DFT results

Formula, Symmetry, System, Functional, Remark, e²Qq/h for ¹⁰¹Ru [MHz], η
α-Al2O3, R-3c, "Ru on Al's site, charge 0, spin 1/2, about C3 symmetry, nucleus: Ru with 6 O at 2.00 to 2.03 Å, part of the defect and with the most spin", HSE, not checked against measurements, 214, 0.00